First-principles data

monoclinic GaIn3BP2As3 [C2, #5] by r2SCAN → calculated band gap Eg 0.54 eV
monoclinic ZnInLaTe3 [P2_1/m, #11] by vdW-DF2 → calculated band gap Eg 0.49 eV